anisotropic Eliashberg theory in r2SCAN run on orthorhombic Ca2Pt3Sn5 in Cmc2_1, No. 36 finished: r2SCAN superconducting critical temperature from the anisotropic Eliashberg equations = 0.0 K
anisotropic Eliashberg theory in r2SCAN run on tetragonal La2ZnSb4 in P-4m2, No. 115 finished: r2SCAN superconducting critical temperature from the anisotropic Eliashberg equations = 1.2 K
anisotropic Eliashberg theory in r2SCAN run on CaCu6Ge2 in P4/mmm finished: r2SCAN superconducting critical temperature from the anisotropic Eliashberg equations = 0.0 K
anisotropic Eliashberg theory in r2SCAN run on rhombohedral TiNbC2 in R-3m, No. 166 finished: r2SCAN superconducting critical temperature from the anisotropic Eliashberg equations = 5.4 K